Formula & Space group & System & Functional & ΔE vs. the undeformed cell [meV per atom] & Average in-plane stress (tensile positive) [GPa] \\
\hline
Ga8N5P3 & P3m1, trigonal & (0001) in-plane biaxial strain of +3%, no out-of-plane cell relaxation & PET-OMAD-S+D3(BJ) (machine-learned potential) & 21.27 & 7.589 \\